Simulation summary

Crystal	Space group	Case	Theory	Result
Pb2ZrSnO6	P4mm	-	rSCAN	formation energy -2.2 eV per atom
SrBi2O6	P-31m	under uniaxial strain of +1.5% in the [0001] direction	MACE-MPA-0 (machine-learned potential)	energy relative to the unstrained cell 0.693 meV/atom; uniaxial stress, positive in tension 0.891 GPa